crystal  symmetry  theory  heat of formation [eV/atom]
Y$_{6}$Sb$_{5}$Te  C2/m  r²SCAN+rVV10  -1.47
neodymium iridate pyrochlore  -  DFT (r2SCAN)  -2.21
Mg$_{16}$MnSn$_{15}$O$_{48}$  R3  r²SCANh  -2.31
KZr$_{4}$Te$_{8}$  R-3m  r²SCAN+rVV10  -1.09
Cu2ZnSiTeSe3  P1  HSE06+D3  -0.43
Mg$_{16}$RhSn$_{15}$O$_{48}$  R3  r²SCANh  -2.27
Ag4Sb2O5  Pnna  hybrid DFT (HSE06)  -0.63
Ag$_{3}$In(PO$_{4}$)$_{2}$  C2/m  DFT (r2SCAN)  -1.67
AgAu$_{4}$Sn  C2  DFT (r2SCAN)  -0.04
GdCo$_{3}$B$_{2}$  P6/mmm  DFT (r2SCAN)  -0.37
Cr$_{4}$GaAlC$_{2}$  P-6m2  DFT (r2SCAN)  -0.11
YHf$_{2}$In$_{4}$  I4/mmm  r²SCAN+rVV10  -0.27
K$_{2}$CuP$_{4}$O$_{12}$  Cc  DFT (r2SCAN)  -2.23
Pt3Cd  Pm-3m  DFT (r2SCAN)  -0.24
chalcopyrite lithium indium telluride  I-42d  hybrid DFT (HSE06)  -0.77
Zr$_{3}$SnN$_{2}$  P6$_{3}$/mmc  DFT (r2SCAN)  -1.46